Co(0001) on top of AlF3(10−10) was studied in r²SCAN+rVV10, where its equilibrium interfacial distance d0 equals 2.40 angstrom.
Within r²SCAN+rVV10, P42/m La2Pd2O5(110) on Ibam SiS2(100) is found to have a work of separation per unit area of 0.440 J/m^2, a minimum distance across the interface d_min of 3.01 angstrom and an interface dipole of -1.11 eV.
Within r2SCAN, MgSc2O4 in Pnma is found to have a cell volume per atom of 12 Å³ per atom.
IrNi on amorphous ZrO2 was studied in r²SCAN with HSE06 band edges (remark: a learned potential made the glass; doubtful), where its EF − Ev at the interface equals 3.25 eV.
a Pnma CaSnO3(010)/P4mm BaTiO3(100) junction was studied in r²SCAN+rVV10, where its work of separation per unit area equals 2.84 J/m^2, its minimum distance across the interface d_min equals 1.92 angstrom and its interface dipole equals -1.91 eV.
Within dielectric-dependent PBE0, a-Ta0.7Hf0.3O2.35/4H-SiC (remark: a learned potential made the glass) is found to have a computed band-gap energy of the gate insulator of 5.75 eV.
Within a dielectric-dependent hybrid + spin-orbit coupling, the β-(Al0.125Ga0.875)2O3/β-(In0.125Ga0.875)2O3 heterojunction on β-Ga2O3(001) (remark: this method failed a lab check: barrier for holes) is found to have a band offset VBM(β-(Al0.125Ga0.875)2O3) − VBM(β-(In0.125Ga0.875)2O3) of -0.00738 eV.
a Fm-3m Al(100)/P42/nmc HgI2(001) junction, fit 2 was studied in r²SCAN+rVV10, where its minimum distance across the interface d_min equals 3.28 angstrom and its interface dipole equals -0.368 eV.
P-4m2 InGaAs2(100) [zincblende (110)] on a P-4m2 AlGaAs2(100) [zincblende (110)] substrate was studied in r²SCAN+rVV10 with HSE06 band edges, where its band offset VBM(InGaAs2) − VBM(AlGaAs2) equals 0.430 eV and its band offset CBM(InGaAs2) − CBM(AlGaAs2) equals -0.761 eV.
R-3c Ti2O3(0001) on a P-4m2 InGaSb2(100) [zincblende (110)] substrate was studied in r²SCAN+rVV10 with HSE06 band edges (remark: this method failed a lab check: a barrier's change between two metals on one substrate), where its Ec − EF at the interface equals 0.130 eV and its EF − Ev at the interface equals -0.0174 eV.
the Al0.9375Ga0.0625As0.5P0.5/ZnMgS (Zn fraction 0.0625) heterojunction on Ge(110) was studied in HSE06 + spin-orbit coupling (remark: this method failed a lab check: barrier for electrons), where its band offset CBM(Zn0.0625Mg0.9375S) − CBM(Al0.9375Ga0.0625As0.5P0.5) equals 0.307 eV.
Within r²SCAN+rVV10, a P6/mmm ThNi2(0001)/Pm-3m CsPbF3(100) junction (remark: this method failed a lab check: work of separation) is found to have a work of separation per unit area of 2.05 J/m^2.
Within r²SCAN+rVV10 with HSE06 band edges, Pnna SnWO4(010) on a P3121 Se(10-10) substrate, fit 2 is found to have a band offset VBM(SnWO4) − VBM(Se) of -0.0933 eV and a band offset CBM(SnWO4) − CBM(Se) of 0.110 eV.
a R-3m PtTe(0001)/P-3c1 Mg4Nb2O9(0001) junction was studied in r²SCAN+rVV10 (remark: this method failed a lab check: work of separation), where its work of separation per unit area equals 0.449 J/m^2.
Within r²SCAN+rVV10 with HSE06 band edges, Au(111) on top of LaAlO3(10−10) is found to have an Ec − EF at the interface of 2.43 eV.
a F-43m ZnTe(111)B/Fm-3m Li2O(111) junction was studied in r²SCAN+rVV10, where its work of separation per unit area equals 0.718 J/m^2, its minimum distance across the interface d_min equals 1.87 angstrom and its interface dipole equals 1.97 eV.
Pnma YF3(010) on an I-42d CuInS2(110) substrate was studied in r²SCAN+rVV10 with HSE06 band edges, where its band offset VBM(YF3) − VBM(CuInS2) equals -5.35 eV and its band offset CBM(YF3) − CBM(CuInS2) equals 3.78 eV.
Within r²SCAN+rVV10, a P63mc CdS(11-20)/Pm-3m CsHgF3(110) junction, fit 2 is found to have a work of separation per unit area of 0.770 J/m^2, a minimum distance across the interface d_min of 2.15 angstrom and an interface dipole of -0.113 eV.
Sr3WO6 (tristrontium tungstate) in P21/c was studied in HSE06, where its computed bandgap energy equals 4.5 eV.
Within r²SCAN+rVV10 with HSE06 band edges, I-4 Ni3P(110) on a P-3m1 Ge2Sb2Te5(0001) substrate (remark: this method failed a lab check: a barrier's change between two metals on one substrate) is found to have an Ec − EF at the interface of 0.0878 eV and an EF − Ev at the interface of 0.245 eV.
Within r²SCAN+rVV10 with HSE06 band edges, R-3m Ba3Nb2O8(0001) on a Pnma SrCO3(001) substrate is found to have a band offset VBM(Ba3Nb2O8) − VBM(SrCO3) of 0.0465 eV and a band offset CBM(Ba3Nb2O8) − CBM(SrCO3) of -0.166 eV.
Within r²SCAN+rVV10 with HSE06 band edges, P6/mmm YSi2(11-20) on an I4122 CdAs2(100) substrate (remark: this method failed a lab check: a barrier's change between two metals on one substrate) is found to have an Ec − EF at the interface of 0.200 eV and an EF − Ev at the interface of 0.709 eV.
MoS2 on PbFI was studied in r²SCAN+rVV10, where its interlayer binding energy equals 12.9 meV/Å², its interlayer distance d equals 3.60 angstrom and its interface dipole equals 0.148 eV.
Within r2SCAN, In3Ti on a-SiO2 (remark: a learned potential made the glass) is found to have a Φm,eff of 4.13 eV, a vacuum work function of the separated metal slab of 4.15 eV and an unrelaxed W_sep of 0.173 J/m^2.
Within r²SCAN+rVV10, a P42/nmc HfO2(001)/P63/mmc BN(0001) junction is found to have a work of separation per unit area of 0.329 J/m^2, a minimum distance across the interface d_min of 2.92 angstrom and an interface dipole of 0.143 eV.
Within HSE06 with r²SCAN's spin-orbit shift, a Mo0.5W0.5S2/MoSTe heterobilayer is found to have a computed energy gap of MoSTe of 1.49 eV and a computed energy gap of Mo0.5W0.5S2 of 2.05 eV.
a Fm-3m Ag(100)/P42/mnm MgTa2O6(100) junction was studied in r²SCAN+rVV10 (remark: this method failed a lab check: work of separation), where its work of separation per unit area equals 0.532 J/m^2.
Within r²SCAN+rVV10, a Cmcm CsCuO(110)/R-3m La2GeI2(0001) junction is found to have a work of separation per unit area of 0.282 J/m^2, a minimum distance across the interface d_min of 3.77 angstrom and an interface dipole of -2.54 eV.
Within r²SCAN+rVV10, an I4/mmm Ba2ZrS4(001)/P212121 Ag2SiO3(001) junction is found to have a work of separation per unit area of 1.35 J/m^2, a minimum distance across the interface d_min of 2.32 angstrom and an interface dipole of -1.42 eV.
Within HSE06 + spin-orbit coupling, the InP/Al0.125Ga0.875As0.1875Sb0.8125 heterojunction on InP(001) is found to have a band offset CBM(Al0.125Ga0.875As0.1875Sb0.8125) − CBM(InP) of 0.487 eV, a band offset VBM(InP) − VBM(Al0.125Ga0.875As0.1875Sb0.8125) of -1.07 eV, a computed energy gap of InP of 1.38 eV and a computed energy gap of Al0.125Ga0.875As0.1875Sb0.8125 of 0.803 eV.
Within r²SCAN+rVV10, I-4 ZnGa2S4(100) on P-31m BaSb2O6(10-12) is found to have a work of separation per unit area of 0.547 J/m^2, a minimum distance across the interface d_min of 1.85 angstrom and an interface dipole of -0.0616 eV.
Within r²SCAN+rVV10 with HSE06 band edges, I41md NbP(001) on a Fdd2 Ag2O3(010) substrate (remark: this method failed a lab check: a barrier's change between two metals on one substrate) is found to have an Ec − EF at the interface of 0.347 eV and an EF − Ev at the interface of 1.35 eV.